Calculated properties

Task: estimate the rev-vdW-DF2 result for the band of the umbrella of CH3 bonded to Si (3 modes per cell) at the reacting site after the step Hf-O-H* + SiMe3(NMe2) → Hf-O-SiMe3* + HNMe2 (earlier: HfCl4 binds at O-H and loses Cl as HCl, then H2O replaces the grafted group's Cl with OH, releasing HCl (three times)) on α-cristobalite SiO2(101) surface with 4.9 single silanol groups per nm² (1.6 nm² supercell) (remark: not checked against measurements; another conformer than in r2SCAN+rVV10; the product may have lower forms).
Answer: IR band intensity per simulation cell (electric field along the surface normal) 40 km/mol